Computed values

- Sc2O2Se (P6_3/mmc), mobile holes (h⁺): HSE06 + SOC Seebeck coefficient at 900 K (doping 1e+18 per cm³) 620 μV/K, Seebeck coefficient at 900 K (doping 1e+19 per cm³) 422 μV/K, Seebeck coefficient at 900 K (doping 1e+20 per cm³) 233 μV/K, Seebeck coefficient at 900 K (doping 1e+21 per cm³) 99 μV/K
- Ti2NiRuSb2 (I-42d), electrons: r²SCAN + SOC (remark: The undoped crystal's own electrons and holes change the coefficient by 10 μV/K or more up to 10¹⁹ per cm³ at 600 K and up to 10²⁰ at 900 K, and the second set's often at heavier doping and lower temperature too. Those values hang on the gap, and on giving electrons and holes the same relaxation time. HSE06 gives these bands a gap of 0.75 eV) Seebeck coefficient at 900 K (doping 1e+18 per cm³) -29 μV/K, Seebeck coefficient at 900 K (doping 1e+19 per cm³) -141 μV/K, Seebeck coefficient at 900 K (doping 1e+20 per cm³) -297 μV/K, Seebeck coefficient at 900 K (doping 1e+21 per cm³) -137 μV/K
- K3VO3S (P2_1/m), n-type carriers: HSE06 + SOC (remark: The electrons are so heavy that they may hop rather than move in bands, which the calculation assumes) Seebeck coefficient at 900 K (doping 1e+18 per cm³) -823 μV/K, Seebeck coefficient at 900 K (doping 1e+19 per cm³) -625 μV/K, Seebeck coefficient at 900 K (doping 1e+20 per cm³) -426 μV/K, Seebeck coefficient at 900 K (doping 1e+21 per cm³) -227 μV/K
- yttrium oxyfluoride (YOF) (P2_1/c), n-type carriers: r²SCAN + SOC Seebeck coefficient at 900 K (doping 1e+18 per cm³) -604 μV/K, Seebeck coefficient at 900 K (doping 1e+19 per cm³) -408 μV/K, Seebeck coefficient at 900 K (doping 1e+20 per cm³) -229 μV/K, Seebeck coefficient at 900 K (doping 1e+21 per cm³) -126 μV/K
- AgSnAsTe3 (P2_1/m), n-type carriers: r²SCAN + SOC (remark: The undoped crystal's own electrons and holes change the coefficient by 10 μV/K or more up to 10¹⁹ per cm³ at 600 K and up to 10²⁰ at 900 K, and the second set's often at heavier doping and lower temperature too. Those values hang on the gap, and on giving electrons and holes the same relaxation time. r2SCAN usually makes a gap too narrow. HSE06 gives these bands a gap of 0.54 eV) Seebeck coefficient at 900 K (doping 1e+18 per cm³) -110 μV/K, Seebeck coefficient at 900 K (doping 1e+19 per cm³) -151 μV/K, Seebeck coefficient at 900 K (doping 1e+20 per cm³) -244 μV/K, Seebeck coefficient at 900 K (doping 1e+21 per cm³) -111 μV/K
- Y2ScAlO6 (P2_1/c), n-type carriers: r²SCAN + SOC Seebeck coefficient at 900 K (doping 1e+18 per cm³) -702 μV/K, Seebeck coefficient at 900 K (doping 1e+19 per cm³) -504 μV/K, Seebeck coefficient at 900 K (doping 1e+20 per cm³) -309 μV/K, Seebeck coefficient at 900 K (doping 1e+21 per cm³) -135 μV/K
- Ga2TeSe2 (I4_1md), mobile holes (h⁺): r²SCAN + SOC Seebeck coefficient at 900 K (doping 1e+18 per cm³) 678 μV/K, Seebeck coefficient at 900 K (doping 1e+19 per cm³) 480 μV/K, Seebeck coefficient at 900 K (doping 1e+20 per cm³) 292 μV/K, Seebeck coefficient at 900 K (doping 1e+21 per cm³) 140 μV/K
- SrAlH5 (Pbcm), n-type carriers: HSE06 + SOC Seebeck coefficient at 900 K (doping 1e+18 per cm³) -604 μV/K, Seebeck coefficient at 900 K (doping 1e+19 per cm³) -406 μV/K, Seebeck coefficient at 900 K (doping 1e+20 per cm³) -216 μV/K, Seebeck coefficient at 900 K (doping 1e+21 per cm³) -76 μV/K
- AgGa5Te8 (C2), n-type carriers: HSE06 + SOC Seebeck coefficient at 900 K (doping 1e+18 per cm³) -324 μV/K, Seebeck coefficient at 900 K (doping 1e+19 per cm³) -284 μV/K, Seebeck coefficient at 900 K (doping 1e+20 per cm³) -137 μV/K
- rubidium dichromate (Rb2Cr2O7) (C2/c), n-type carriers: r²SCAN + SOC (remark: The electrons are so heavy that they may hop rather than move in bands, which the calculation assumes) Seebeck coefficient at 900 K (doping 1e+18 per cm³) -859 μV/K, Seebeck coefficient at 900 K (doping 1e+19 per cm³) -660 μV/K, Seebeck coefficient at 900 K (doping 1e+20 per cm³) -462 μV/K, Seebeck coefficient at 900 K (doping 1e+21 per cm³) -262 μV/K
- HgGeSe (C2/m), electrons: HSE06 + SOC Seebeck coefficient at 900 K (doping 1e+18 per cm³) -37 μV/K, Seebeck coefficient at 900 K (doping 1e+19 per cm³) -37 μV/K, Seebeck coefficient at 900 K (doping 1e+20 per cm³) -41 μV/K, Seebeck coefficient at 900 K (doping 1e+21 per cm³) -49 μV/K
- SrZn2WN4 (I-42m), n-type carriers: r²SCAN + SOC Seebeck coefficient at 900 K (doping 1e+18 per cm³) -645 μV/K, Seebeck coefficient at 900 K (doping 1e+19 per cm³) -448 μV/K, Seebeck coefficient at 900 K (doping 1e+20 per cm³) -260 μV/K, Seebeck coefficient at 900 K (doping 1e+21 per cm³) -113 μV/K
- Mg3CrN4 (Pmn2_1), mobile holes (h⁺): r²SCAN + SOC Seebeck coefficient at 900 K (doping 1e+18 per cm³) 829 μV/K, Seebeck coefficient at 900 K (doping 1e+19 per cm³) 631 μV/K, Seebeck coefficient at 900 K (doping 1e+20 per cm³) 433 μV/K, Seebeck coefficient at 900 K (doping 1e+21 per cm³) 241 μV/K
- GeSi2As3 (C2/m), electrons: r²SCAN + SOC (remark: The undoped crystal's own electrons and holes change the coefficient by 10 μV/K or more up to 10¹⁸ per cm³ at 900 K, and the second set's often at heavier doping and lower temperature too. Those values hang on the gap, and on giving electrons and holes the same relaxation time. r2SCAN usually makes a gap too narrow. HSE06 gives these bands a gap of 1.24 eV) Seebeck coefficient at 900 K (doping 1e+18 per cm³) -490 μV/K, Seebeck coefficient at 900 K (doping 1e+19 per cm³) -438 μV/K, Seebeck coefficient at 900 K (doping 1e+20 per cm³) -249 μV/K, Seebeck coefficient at 900 K (doping 1e+21 per cm³) -99 μV/K
- Cu2CdGeTe3S (Cm), mobile holes (h⁺): r²SCAN + SOC (remark: The undoped crystal's own electrons and holes change the coefficient by 10 μV/K or more up to 10¹⁸ per cm³ at 300 K, up to 10¹⁹ at 600 K and up to 10²⁰ at 900 K, and the second set's often at heavier doping and lower temperature too. Those values, of which some even have their sign reversed, hang on the gap, and on giving electrons and holes the same relaxation time. r2SCAN usually makes a gap too narrow. HSE06 gives these bands a gap of 0.66 eV) Seebeck coefficient at 900 K (doping 1e+18 per cm³) -47 μV/K, Seebeck coefficient at 900 K (doping 1e+19 per cm³) 23 μV/K, Seebeck coefficient at 900 K (doping 1e+20 per cm³) 218 μV/K, Seebeck coefficient at 900 K (doping 1e+21 per cm³) 125 μV/K
- La2GaN3 (C2/c), mobile holes (h⁺): r²SCAN + SOC Seebeck coefficient at 900 K (doping 1e+18 per cm³) 766 μV/K, Seebeck coefficient at 900 K (doping 1e+19 per cm³) 568 μV/K, Seebeck coefficient at 900 K (doping 1e+20 per cm³) 371 μV/K, Seebeck coefficient at 900 K (doping 1e+21 per cm³) 182 μV/K
- InGaAlSb3 (Imm2), mobile holes (h⁺): HSE06 + SOC Seebeck coefficient at 900 K (doping 1e+18 per cm³) 470 μV/K, Seebeck coefficient at 900 K (doping 1e+19 per cm³) 367 μV/K, Seebeck coefficient at 900 K (doping 1e+20 per cm³) 188 μV/K
- RbTl(SO4)2 (R32), electrons: HSE06 + SOC Seebeck coefficient at 900 K (doping 1e+18 per cm³) -699 μV/K, Seebeck coefficient at 900 K (doping 1e+19 per cm³) -501 μV/K, Seebeck coefficient at 900 K (doping 1e+20 per cm³) -304 μV/K, Seebeck coefficient at 900 K (doping 1e+21 per cm³) -111 μV/K
- tantalum mononitride (TaN) (I4_1md), n-type carriers: r²SCAN + SOC (remark: The undoped crystal's own electrons and holes change the coefficient by 10 μV/K or more up to 10¹⁸ per cm³ at 600 K and up to 10¹⁹ at 900 K, and the second set's often at heavier doping and lower temperature too. Those values, of which some even have their sign reversed, hang on the gap, and on giving electrons and holes the same relaxation time. r2SCAN usually makes a gap too narrow. HSE06 gives these bands a gap of 0.75 eV) Seebeck coefficient at 900 K (doping 1e+18 per cm³) 37 μV/K, Seebeck coefficient at 900 K (doping 1e+19 per cm³) -375 μV/K, Seebeck coefficient at 900 K (doping 1e+20 per cm³) -337 μV/K, Seebeck coefficient at 900 K (doping 1e+21 per cm³) -175 μV/K
- Cu2MgSnSe4 (I-42m), electrons: HSE06 + SOC Seebeck coefficient at 900 K (doping 1e+18 per cm³) -394 μV/K, Seebeck coefficient at 900 K (doping 1e+19 per cm³) -216 μV/K, Seebeck coefficient at 900 K (doping 1e+20 per cm³) -107 μV/K
- lanthanum oxyorthosilicate (La2SiO5) (C2/c), n-type carriers: HSE06 + SOC Seebeck coefficient at 900 K (doping 1e+18 per cm³) -588 μV/K, Seebeck coefficient at 900 K (doping 1e+19 per cm³) -390 μV/K, Seebeck coefficient at 900 K (doping 1e+20 per cm³) -198 μV/K, Seebeck coefficient at 900 K (doping 1e+21 per cm³) -22 μV/K
- chalcopyrite silver indium diselenide (I-42d), mobile holes (h⁺): r²SCAN + SOC (remark: The undoped crystal's own electrons and holes change the coefficient by 10 μV/K or more up to 10¹⁸ per cm³ at 600 K and up to 10¹⁹ at 900 K, and the second set's often at heavier doping and lower temperature too. Those values, of which some even have their sign reversed, hang on the gap, and on giving electrons and holes the same relaxation time. r2SCAN usually makes a gap too narrow. HSE06 gives these bands a gap of 0.90 eV) Seebeck coefficient at 900 K (doping 1e+18 per cm³) -142 μV/K, Seebeck coefficient at 900 K (doping 1e+19 per cm³) 264 μV/K, Seebeck coefficient at 900 K (doping 1e+20 per cm³) 294 μV/K, Seebeck coefficient at 900 K (doping 1e+21 per cm³) 144 μV/K
- 2H-tin(IV) sulfide (P-3m1), n-type carriers: r²SCAN + SOC Seebeck coefficient at 900 K (doping 1e+18 per cm³) -707 μV/K, Seebeck coefficient at 900 K (doping 1e+19 per cm³) -509 μV/K, Seebeck coefficient at 900 K (doping 1e+20 per cm³) -312 μV/K, Seebeck coefficient at 900 K (doping 1e+21 per cm³) -130 μV/K
- TaSbO5 (C2/c), holes: r²SCAN + SOC Seebeck coefficient at 900 K (doping 1e+18 per cm³) 754 μV/K, Seebeck coefficient at 900 K (doping 1e+19 per cm³) 556 μV/K, Seebeck coefficient at 900 K (doping 1e+20 per cm³) 360 μV/K, Seebeck coefficient at 900 K (doping 1e+21 per cm³) 182 μV/K
- BaCa2Te3 (P-3m1), holes: HSE06 + SOC Seebeck coefficient at 900 K (doping 1e+18 per cm³) 592 μV/K, Seebeck coefficient at 900 K (doping 1e+19 per cm³) 395 μV/K, Seebeck coefficient at 900 K (doping 1e+20 per cm³) 208 μV/K, Seebeck coefficient at 900 K (doping 1e+21 per cm³) 59 μV/K
- CsNbN2 (Fd-3m), mobile holes (h⁺): r²SCAN + SOC Seebeck coefficient at 900 K (doping 1e+18 per cm³) 740 μV/K, Seebeck coefficient at 900 K (doping 1e+19 per cm³) 542 μV/K, Seebeck coefficient at 900 K (doping 1e+20 per cm³) 343 μV/K, Seebeck coefficient at 900 K (doping 1e+21 per cm³) 148 μV/K
- MgHgCd2Se4 (I-42m), mobile holes (h⁺): HSE06 + SOC Seebeck coefficient at 900 K (doping 1e+18 per cm³) 688 μV/K, Seebeck coefficient at 900 K (doping 1e+19 per cm³) 490 μV/K, Seebeck coefficient at 900 K (doping 1e+20 per cm³) 297 μV/K, Seebeck coefficient at 900 K (doping 1e+21 per cm³) 135 μV/K
- NaAlSe2 (I4/mcm), electrons: HSE06 + SOC Seebeck coefficient at 900 K (doping 1e+18 per cm³) -436 μV/K, Seebeck coefficient at 900 K (doping 1e+19 per cm³) -244 μV/K, Seebeck coefficient at 900 K (doping 1e+20 per cm³) -92 μV/K
- orthorhombic thallous bromide, n-type carriers: HSE06 + SOC Seebeck coefficient at 900 K (doping 1e+18 per cm³) -602 μV/K, Seebeck coefficient at 900 K (doping 1e+19 per cm³) -405 μV/K, Seebeck coefficient at 900 K (doping 1e+20 per cm³) -215 μV/K, Seebeck coefficient at 900 K (doping 1e+21 per cm³) -76 μV/K
- skutterudite rhodium triantimonide, n-type carriers: r²SCAN + SOC (remark: The undoped crystal's own electrons and holes change the coefficient by 10 μV/K or more up to 10¹⁹ per cm³ at 300 K, up to 10²⁰ at 600 K and up to 10²⁰ at 900 K, and the second set's often at heavier doping and lower temperature too. Those values, of which some even have their sign reversed, hang on the gap, and on giving electrons and holes the same relaxation time. HSE06 gives these bands a gap of 0.09 eV) Seebeck coefficient at 900 K (doping 1e+18 per cm³) 32 μV/K, Seebeck coefficient at 900 K (doping 1e+19 per cm³) 4 μV/K, Seebeck coefficient at 900 K (doping 1e+20 per cm³) -194 μV/K, Seebeck coefficient at 900 K (doping 1e+21 per cm³) -153 μV/K
- Ca2Pt3O8 (R-3m), holes: HSE06 + SOC Seebeck coefficient at 900 K (doping 1e+18 per cm³) 773 μV/K, Seebeck coefficient at 900 K (doping 1e+19 per cm³) 574 μV/K, Seebeck coefficient at 900 K (doping 1e+20 per cm³) 376 μV/K, Seebeck coefficient at 900 K (doping 1e+21 per cm³) 181 μV/K
- tungsten disulphide (WS2) (P-6m2), n-type carriers: HSE06 + SOC Seebeck coefficient at 900 K (doping 1e+18 per cm³) -746 μV/K, Seebeck coefficient at 900 K (doping 1e+19 per cm³) -548 μV/K, Seebeck coefficient at 900 K (doping 1e+20 per cm³) -351 μV/K, Seebeck coefficient at 900 K (doping 1e+21 per cm³) -164 μV/K